crystal & case & method & remark & fluorine binding energy relative to the interstitial 8.4 Å inside Si$_{0.5}$Ge$_{0.5}$, with the Fermi level at the valence band maximum of Si$_{0.5}$Ge$_{0.5}$ (positive if bound) [eV] \\
\hline
regular Si-Si bond + F, near the SiO$_{2}$/Si$_{0.5}$Ge$_{0.5}$(001) interface (Si$_{0.5}$Ge$_{0.5}$ strained to Si) & distance from interface 1 into the Si$_{0.5}$Ge$_{0.5}$: 1.6 Å & r²SCAN & one site in one model; not checked against measurements & 1.13 \\